Simulation summary

Na2Ga2O2SSe [Pm, monoclinic], (001) in-plane biaxial strain of -1% by evGW0@r2SCAN => computed lowest direct band-gap energy E_dir 4.590 eV
Hf2V2W3 [R-3m, rhombohedral] by DFT (PBEsol) (remark: without LO-TO splitting) => highest phonon wavenumber at q = 0 (without LO–TO splitting) 232 cm-1
zinc-blende CdSe [F-43m, cubic], uniaxial [111] strain of +3%, laterally clamped by r2SCAN meta-GGA => ⟨dNN⟩ 2.681 angstrom, d_min(Cd–first shell) 2.681 angstrom, longest Cd–neighbour distance in the first coordination sphere 2.697 angstrom
MgMoAu2 [P4/mmm, tetragonal] by HISS => computed E_gap 0.00 eV